{"compound": "Ni23B6", "space_group": "Fm-3m", "system": "(111) surface", "method": "r2SCAN", "E_ads of H2O (r2SCAN) [eV]": -0.70, "E_ads of NH3 (r2SCAN) [eV]": -1.14, "adsorption energy of H2O relative to that of NH3 at the r²SCAN level [eV]": 0.44}
{"compound": "IrPt12Ag13", "space_group": "R-3", "system": "(31-42) surface, slab: large", "method": "r2SCAN", "E_ads of H2O (r2SCAN) [eV]": -0.60, "E_ads of NH3 (r2SCAN) [eV]": -1.26, "adsorption energy of H2O relative to that of NH3 at the r²SCAN level [eV]": 0.66}
{"compound": "Ni3IrO6", "space_group": "R3", "system": "(0001) surface, slab: large", "method": "r2SCAN", "E_ads of H2O (r2SCAN) [eV]": -0.90, "E_ads of NH3 (r2SCAN) [eV]": -1.12, "adsorption energy of H2O relative to that of NH3 at the r²SCAN level [eV]": 0.22}
{"compound": "Nb2ReNi9", "space_group": "C2/m", "system": "slab: large", "method": "r2SCAN", "E_ads of H2O (r2SCAN) [eV]": -1.02, "E_ads of NH3 (r2SCAN) [eV]": -1.35, "adsorption energy of H2O relative to that of NH3 at the r²SCAN level [eV]": 0.33}